We ran HSE06-D3(BJ)//r2SCAN+rVV10 on the reaction O-H* + Hf(OiPr)4 → O-Hf(OiPr)3* + iPrOH (Hf(OiPr)4 = tetraisopropoxohafnium) on amorphous SiO2 with 4.1 OH per 100 Å² of surface (surface cell area 1.45 nm²) (remark: r2SCAN+rVV10 missed its lab check on barriers; a lower path may exist; one patch of a glass that a learned potential made; the slab has a lower form) and found that its energy barrier with respect to the adsorbed state is 0.36 eV and its energy of the transition state with respect to the separated reactants is -1.34 eV.